Relaxed structures from a DFT study of Cl on Se's site next to Cl on Se's site in WSe2 (P63/mmc); 2H polytype, at the measured lattice

They can include metastable forms, forms that only their symmetry keeps from distorting, and reference structures, such as a clean host or a free molecule. Many lattices were held, and may come from another functional. Learned potentials proposed many of the starting structures, and made any amorphous part.

A supercell with the defect (2 Cl, 46 Se and 24 W atoms, charge -1, net moment 1 μB), relaxed in r2SCAN:
72
Lattice="-9.846 5.6846 0 -9.846 -5.6846 0 3.282 0 12.96" pbc="T T T"
Se -8.194 -4.741 1.573
Se -13.121 -1.897 1.574
Se -9.838 -1.896 1.567
Se -6.557 -1.9 1.571
Se -3.277 -1.897 1.571
Se -14.761 0.948 1.576
Se -11.484 0.946 1.566
Se -8.195 0.949 1.571
Se -4.916 0.948 1.571
Se -1.635 0.945 1.57
Se -9.837 3.791 1.573
Se -6.56 3.786 1.58
W -9.836 -3.79 3.236
W -6.553 -3.792 3.244
W -14.761 -0.947 3.242
W -11.478 -0.946 3.236
W -8.196 -0.948 3.235
W -4.915 -0.948 3.24
W -1.634 -0.949 3.238
W -13.119 1.894 3.24
W -9.838 1.892 3.236
W -6.556 1.892 3.244
W -3.272 1.893 3.239
W -8.196 4.736 3.245
Se -8.201 -4.737 4.909
Se -13.121 -1.897 4.903
Se -9.838 -1.895 4.9
Se -6.559 -1.895 4.908
Se -3.275 -1.897 4.907
Se -14.758 0.947 4.912
Se -11.478 0.947 4.903
Se -8.203 0.943 4.908
Se -4.913 0.947 4.907
Se -1.632 0.948 4.908
Se -9.842 3.786 4.907
Se -6.556 3.788 4.912
Cl -11.498 -0.961 7.798
Se -4.934 -0.944 8.027
Se -6.613 1.877 8.045
Se -8.218 4.73 8.027
Se -6.532 -3.815 8.053
Se -9.826 -3.714 8.104
Se -14.754 -0.986 8.067
Se -8.234 -0.989 8.073
Se -1.656 -0.898 8.055
Se -13.07 1.881 8.092
Se -9.925 1.868 8.103
Se -3.314 1.976 8.111
W -8.162 -4.773 9.72
W -6.526 -1.928 9.721
W -3.3 -1.834 9.722
W -12.999 -1.719 9.722
W -9.991 -1.741 9.72
W -11.517 0.681 9.721
W -14.749 0.918 9.721
W -8.224 0.923 9.721
W -4.996 0.929 9.721
W -1.646 0.987 9.721
W -9.866 3.847 9.721
W -6.617 3.758 9.719
Se -9.825 -3.714 11.336
Se -9.926 1.868 11.339
Se -3.313 1.976 11.333
Se -6.534 -3.815 11.387
Se -14.755 -0.987 11.376
Se -8.235 -0.989 11.368
Se -4.934 -0.943 11.415
Se -1.655 -0.899 11.388
Se -13.07 1.881 11.352
Se -6.613 1.879 11.397
Se -8.217 4.73 11.413
Cl -11.502 -0.96 11.642

A supercell with the defect (2 Cl, 46 Se and 24 W atoms, charge -1, net moment 1 μB), relaxed in HSE06:
72
Lattice="-9.846 5.6846 0 -9.846 -5.6846 0 3.282 0 12.96" pbc="T T T"
Se -8.194 -4.742 1.587
Se -13.122 -1.899 1.589
Se -9.838 -1.898 1.582
Se -6.556 -1.901 1.586
Se -3.278 -1.898 1.586
Se -14.763 0.946 1.59
Se -11.483 0.944 1.582
Se -8.195 0.946 1.585
Se -4.917 0.947 1.585
Se -1.635 0.944 1.585
Se -9.838 3.789 1.587
Se -6.559 3.785 1.593
W -9.836 -3.792 3.238
W -6.554 -3.793 3.245
W -8.196 -0.95 3.238
W -1.634 -0.95 3.24
W -14.762 -0.949 3.244
W -11.478 -0.949 3.237
W -4.915 -0.949 3.242
W -13.12 1.892 3.241
W -9.838 1.891 3.238
W -6.556 1.891 3.245
W -3.273 1.891 3.241
W -8.197 4.734 3.245
Se -8.2 -4.739 4.898
Se -13.121 -1.899 4.892
Se -9.837 -1.897 4.89
Se -6.558 -1.897 4.896
Se -3.275 -1.898 4.896
Se -14.759 0.945 4.901
Se -11.478 0.945 4.891
Se -8.202 0.942 4.896
Se -4.914 0.946 4.897
Se -1.632 0.946 4.897
Se -9.842 3.784 4.896
Se -6.557 3.786 4.9
Cl -11.499 -0.96 7.82
Se -4.935 -0.943 8.039
Se -8.219 4.731 8.042
Se -6.529 -3.816 8.064
Se -9.823 -3.71 8.118
Se -14.758 -0.988 8.078
Se -8.23 -0.989 8.083
Se -1.655 -0.892 8.062
Se -13.064 1.883 8.108
Se -9.927 1.87 8.115
Se -6.617 1.877 8.054
Se -3.317 1.978 8.125
W -8.158 -4.767 9.719
W -6.525 -1.932 9.72
W -3.293 -1.826 9.719
W -13 -1.715 9.72
W -9.986 -1.732 9.718
W -11.51 0.672 9.719
W -14.75 0.917 9.72
W -8.224 0.924 9.719
W -5.001 0.93 9.719
W -1.646 0.987 9.72
W -6.619 3.752 9.718
W -9.872 3.853 9.719
Se -9.823 -3.71 11.32
Se -13.064 1.884 11.331
Se -9.927 1.87 11.323
Se -3.317 1.979 11.315
Se -6.529 -3.816 11.374
Se -14.759 -0.989 11.361
Se -8.231 -0.988 11.356
Se -4.934 -0.942 11.4
Se -1.654 -0.893 11.376
Se -6.616 1.878 11.384
Se -8.218 4.731 11.395
Cl -11.505 -0.958 11.618

A supercell with the defect (2 Cl, 46 Se and 24 W atoms, charge -1, net moment 1 μB), relaxed in PBEsol:
72
Lattice="-9.846 5.6846 0 -9.846 -5.6846 0 3.282 0 12.96" pbc="T T T"
Se -8.191 -4.74 1.569
Se -13.118 -1.896 1.571
Se -9.835 -1.896 1.563
Se -6.554 -1.9 1.567
Se -3.275 -1.897 1.568
Se -14.757 0.948 1.572
Se -11.481 0.946 1.563
Se -8.192 0.949 1.567
Se -4.913 0.948 1.568
Se -1.632 0.944 1.568
Se -9.833 3.79 1.569
Se -6.556 3.787 1.576
W -9.832 -3.789 3.237
W -6.549 -3.792 3.243
W -1.631 -0.95 3.239
W -14.757 -0.946 3.243
W -11.474 -0.946 3.237
W -8.194 -0.947 3.236
W -4.912 -0.949 3.241
W -13.116 1.894 3.241
W -9.835 1.891 3.236
W -6.553 1.892 3.244
W -3.269 1.894 3.239
W -8.192 4.737 3.245
Se -8.197 -4.736 4.913
Se -13.117 -1.897 4.908
Se -9.835 -1.895 4.906
Se -6.556 -1.895 4.912
Se -3.273 -1.896 4.913
Se -14.756 0.948 4.918
Se -11.475 0.947 4.909
Se -8.199 0.943 4.913
Se -4.91 0.946 4.911
Se -1.629 0.948 4.91
Se -9.838 3.785 4.911
Se -6.554 3.788 4.916
Cl -11.5 -0.962 7.837
Se -6.536 -3.815 8.049
Se -4.941 -0.943 8.017
Se -6.616 1.88 8.04
Se -8.219 4.73 8.017
Se -9.823 -3.717 8.099
Se -14.757 -0.984 8.066
Se -8.238 -0.991 8.075
Se -1.662 -0.9 8.053
Se -13.079 1.889 8.084
Se -9.929 1.872 8.1
Se -3.319 1.976 8.108
W -8.165 -4.779 9.72
W -6.525 -1.925 9.721
W -10.004 -1.752 9.719
W -3.313 -1.835 9.721
W -12.995 -1.72 9.721
W -11.533 0.698 9.72
W -14.75 0.923 9.722
W -8.227 0.925 9.72
W -4.999 0.924 9.72
W -1.645 0.989 9.72
W -9.863 3.848 9.719
W -6.624 3.763 9.719
Se -9.824 -3.717 11.341
Se -9.93 1.873 11.339
Se -3.319 1.975 11.332
Se -6.537 -3.813 11.392
Se -14.759 -0.985 11.376
Se -8.24 -0.99 11.365
Se -4.94 -0.94 11.424
Se -1.659 -0.899 11.387
Se -13.078 1.889 11.36
Se -6.615 1.881 11.399
Se -8.22 4.729 11.422
Cl -11.506 -0.961 11.602

A supercell with the defect (2 Cl, 46 Se and 24 W atoms, charge -1, net moment 1 μB), relaxed in RPBE:
72
Lattice="-9.846 5.6846 0 -9.846 -5.6846 0 3.282 0 12.96" pbc="T T T"
Se -8.194 -4.738 1.549
Se -9.839 -1.894 1.542
Se -6.557 -1.899 1.548
Se -3.279 -1.895 1.547
Se -11.484 0.948 1.544
Se -4.917 0.95 1.546
Se -1.635 0.946 1.549
Se -8.195 0.951 1.546
Se -9.838 3.792 1.548
Se -13.122 -1.894 1.552
Se -14.762 0.951 1.552
Se -6.561 3.788 1.558
W -9.835 -3.787 3.237
W -6.553 -3.791 3.244
W -14.761 -0.944 3.242
W -11.477 -0.945 3.237
W -8.197 -0.945 3.235
W -4.915 -0.946 3.24
W -1.634 -0.949 3.239
W -13.119 1.897 3.24
W -9.838 1.894 3.236
W -6.556 1.893 3.244
W -3.273 1.895 3.239
W -8.197 4.739 3.245
Se -8.201 -4.734 4.934
Se -13.122 -1.895 4.927
Se -9.837 -1.893 4.925
Se -6.56 -1.892 4.93
Se -3.276 -1.894 4.933
Se -14.758 0.95 4.938
Se -8.203 0.945 4.933
Se -4.914 0.949 4.932
Se -1.632 0.95 4.93
Se -11.479 0.95 4.926
Se -9.842 3.788 4.931
Se -6.557 3.79 4.934
Cl -11.496 -0.964 7.788
Se -6.534 -3.816 8.03
Se -14.754 -0.985 8.045
Se -4.936 -0.946 7.998
Se -1.657 -0.904 8.034
Se -6.61 1.878 8.021
Se -8.217 4.727 7.999
Se -9.821 -3.722 8.079
Se -8.232 -0.991 8.05
Se -13.074 1.883 8.068
Se -9.922 1.869 8.078
Se -3.315 1.969 8.085
W -8.165 -4.78 9.72
W -6.525 -1.926 9.722
W -9.987 -1.755 9.719
W -3.307 -1.84 9.722
W -13.001 -1.731 9.722
W -11.52 0.695 9.72
W -14.749 0.919 9.722
W -8.223 0.921 9.72
W -4.993 0.923 9.72
W -1.644 0.986 9.721
W -9.86 3.842 9.72
W -6.617 3.762 9.719
Se -6.536 -3.816 11.412
Se -9.822 -3.721 11.361
Se -14.756 -0.988 11.397
Se -8.234 -0.989 11.39
Se -4.935 -0.944 11.443
Se -1.654 -0.904 11.409
Se -13.073 1.883 11.377
Se -9.922 1.869 11.36
Se -6.61 1.879 11.419
Se -3.315 1.968 11.355
Se -8.217 4.726 11.441
Cl -11.504 -0.963 11.651
